Computed values

Compound & Space group & Case & Functional & Remark & Result \\
\hline
the aqueous cleavage of the Si-Sn bond of SiH2(OH)-SnH3 (a cluster model of SiGeSn) by OH⁻ & - & 3 further explicit waters, etchant at 1 mol/L, associative path & B3LYP-D4/C-PCM & this method missed its lab check & Gibbs energy rise at 25 °C (between the two points that set ωB97M-V's barrier) 65.9 kJ/mol \\
non-crystalline In-Zn oxide of metal composition In:Zn = 1:3 & - & O atom (bonded to 1 In and 3 Zn; 2.80 Å from the defect) at interstitial H (charge -1; as H on metal; nearest metals Zn at 1.7 Å, Zn at 1.7 Å, Zn at 2.6 Å, In at 3.0 Å and Zn at 3.1 Å) & HSE06 on r2SCAN geometries & such values missed their lab check; a learned potential made the glass; usually not the lowest form at this charge; includes a lasting rearrangement of the glass & quadrupole coupling C_Q of ¹⁷O 2.81 MHz \\
(0001) facet of LaF3 & - & reaction La* + 3 F* + 2 HCOOH(g) → La vacancy + LaF(HCOO)2(g) + 2 HF(g) at a top La atom (originally bonded to 9 F), 1.33 nm² surface cell & ωB97M-V//r2SCAN+rVV10 & r2SCAN+rVV10 missed its lab check on which materials etch & overall reaction energy per atom removed 6.16 eV \\
non-crystalline In-Zn oxide of metal composition In:Zn = 5:1 & - & In atom (bonded to 5 O; to 6 O without the defect; 2.22 Å from the defect) at an O vacancy (charge +2; the missing O was bonded to 2 In and 1 Zn; nearest metals In at 1.9 Å, Zn at 2.0 Å, In at 2.2 Å, In at 3.0 Å and In at 3.2 Å) & LAK on r2SCAN geometries & such values missed their lab check, which had only other elements; a learned potential made the glass; the structure isn't a minimum in HSE06 & quadrupole coupling C_Q of ¹¹⁵In -304 MHz \\
Ta3 cluster adsorbed on clean GaAs(110) & - & most stable isomer identified, with any surface reaction & rev-vdW-DF2 & the same calculation in r2SCAN+rVV10 missed its lab check; may include a change of the surface itself; it reacts with the surface, and a lower structure may well be missing & binding energy per atom against isolated adatoms (positive if bound) 1.19 eV; energy per atom relative to the bulk metal 1.56 eV; binding energy per atom against free atoms (positive if bound) 6.69 eV \\
polar orthorhombic (Pca21) HfO2 with Sr on 3.12% of the cation sites and compensating vacancies on 1.56% of the O sites & - & clamped to the polar phase's (111) plane at +2% biaxial strain, in its own lowest orientation, one quasi-random Hf31SrO63 cell & LDA & not checked against measurements & theoretical band gap (counting any defect levels) 3.66 eV \\
wurtzite GaN & P63mc & interstitial Mg, charge +2 & PBEsol & - & on-site force constant of Mg (softest direction) 12.2 eV/Å²; on-site force constant of Mg (intermediate direction) 17.9 eV/Å²; on-site force constant of Mg (stiffest direction) 17.9 eV/Å² \\
antipolar orthorhombic (Pbca) Hf0.5Zr0.5O2 with Gd on 6.25% of the cation sites and compensating vacancies on 1.56% of the O sites & - & clamped to the polar phase's (001) plane at -2% biaxial strain, in its own lowest orientation, one quasi-random Hf15Zr15Gd2O63 cell & r2SCAN+rVV10 & not checked against measurements & shortest edge of the pseudocubic cell 4.957 Å; middle edge of the pseudocubic cell 5.163 Å; longest edge of the pseudocubic cell 5.268 Å \\
Ru(cyclo-C(CHCH3)CHCHCHCH)* → Ru* + cyclo-C(CHCH3)CHCHCHCH* on Ru(10-11) & - & - & RPBE//rev-vdW-DF2 & - & activation barrier from the adsorbed reactant 0.49 eV \\
amorphous HfO2 with 6.7 OH/nm² & - & bis(cyclopentadienyl)dimethylhafnium adsorbed on a full inhibitor layer of (dimethylamino)trimethylsilane (bound by SiMe3(NMe2) + H* → SiC3H9* + C2H7N; 2.5 per nm²), in-plane cell area 1.19 nm², pressure of the gas 10 Pa & transition-state theory on ωB97M-V//r2SCAN+rVV10 & not checked against measurements; one patch of a glass that a learned potential made; with estimated vibrations & log10 of the equilibrium fractional coverage by the intact molecule, ignoring reactions (250 °C) -6.2 \\
the gas-phase reaction Ru(dmbd)(CO)3 → Ru(CO)3 + dmbd & - & dmbd: 2,3-dimethylbutadiene & a collision-limit estimate on ωB97M-V//PBE0-D3(BJ) with Lindemann falloff & not checked against measurements & log10 of an upper bound on the rate constant in s⁻¹ (300 °C, in 100 Pa of N2) -5.0 \\
a bilayer of α-In2Se3-type In2S3 (fourfold side up) on α-In2Se3-type In2S3 (fourfold side down) midway between AbBcA BaCcB and AbBcA CbAaC stacking & - & sites lettered from the bottom, anions in capitals, in an applied vertical field D/ε0, positive upward, atoms held fixed & r2SCAN+rVV10 & not checked against measurements & energy relative to AbBcA BaCcB stacking at 2 V/nm 21.37 meV per unit cell \\
aqueous cleavage of the Al-O bond of Al(OH)2(H2O)-OSi(OH)3 (a cluster model of a silicate of Al) by oxalic acid & - & 3 additional explicit water molecules, 1 M etchant, pathway in which the metal first binds the incoming group & LC-ωPBE-D3(BJ)/SMD//B3LYP-D4 & this method missed its lab check; includes the metal's uptake of water; the metal may hold too few waters; forms with a further bridge, which can be much lower, were left out & Gibbs energy of the third intermediate relative to the separated reactants (with the bond whole and a new group other than water on the metal, 25 °C) -58.5 kJ/mol; Gibbs energy of the fourth transition state relative to the separated reactants (Al-O breaks, 25 °C) -35.5 kJ/mol; Gibbs energy of the product complex relative to the separated reactants (25 °C) -46.0 kJ/mol \\
polar o-phase (Pca21) ZrO2 (110) film with 5 layers of metal ions and vacuum on both sides & - & polar c axis, bare surfaces & PBEsol on r2SCAN+rVV10 geometries & not checked against measurements & surface energy (mean of both faces) 1.64 J/m2; energy relative to the bulk monoclinic (P21/c) phase 811.8 meV per cation; energy of the crystal that it was cut from relative to the bulk monoclinic (P21/c) phase 52.3 meV per cation; magnitude of the difference between its faces' vacuum levels 0.13 eV \\
otherwise Cl-passivated Si(001)-(2×1) surface & - & band of the antisymmetric As-Cl stretch of Cl bonded to As (one mode per cell) at the reacting site after the step AsCl3(g) → AsCl2* + Cl* (at the two atoms of one dimer (bare Si and bare Si)), cell area 2.4 nm² & r2SCAN+rVV10 & the product may have lower forms & mean length of the stretching bonds 2.184 Å; Cartesian force constant between the bond's two atoms (along the bond) 12.3 eV/Å² \\
V_O defect in amorphous Ga-Zn oxide, Ga/Zn = 2/1 & - & 168-atom supercell, sample 4 & r2SCAN + transition-state theory & a learned potential made the glass; not checked against measurements & activation energy of the defect's diffusivity (charge +2, 100 to 400 °C) 1.38 eV; log10 of the diffusivity's Arrhenius prefactor in cm²/s (charge +2, 100 to 400 °C) -1.7 \\